Compound  Space group  Method  Result
AlPt₆Ti₅  Cmmm  DFT (r2SCAN)  states at the Fermi level per eV per atom of its element (Ti 3d) 0.87; states at the Fermi level per eV per atom of its element (Pt 5d) 0.23; states at the Fermi level per eV per atom of its element (Al 3p) 0.15
Ru₂TiV  P4/mmm  DFT (r2SCAN)  permittivity at 633 nm (ε1) 21; permittivity at 633 nm (ε2) 38